First-principles data

formula & system & theory & kinetic energy of the F along the normal (at 6.96 fs) [eV] & kinetic energy of the F along the normal (at 13.69 fs) [eV] & kinetic energy of the F along the normal (at 22.81 fs) [eV] & kinetic energy of the F along the normal (at 34.98 fs) [eV] & kinetic energy of the F along the normal (at 48.66 fs) [eV] \\
\hline
ZrO$_2$(-111) (monoclinic, fluorinated, 18.0 F/nm²) & recoil ejection of F from the surface, θ = 25° from the outward normal, φ random over open azimuths, highest atom F bound to the surface by 1 F-Zr bond, E$_R$ = 8.559 eV, 1.33 nm² cell, T = 0 K, one trajectory & r2SCAN molecular dynamics & 5.42 & 3.73 & 2.38 & 1.52 & 1.17 \\